Simulation summary

A neutral In vacancy (site 1 of 2) in In2Ga2Al3N7 (R3m) (42-atom cell) was studied in r2SCAN, where its mean outward relaxation of the nearest neighbours around the defect equals 0.032 angstrom and its largest displacement of a host atom equals 0.188 angstrom.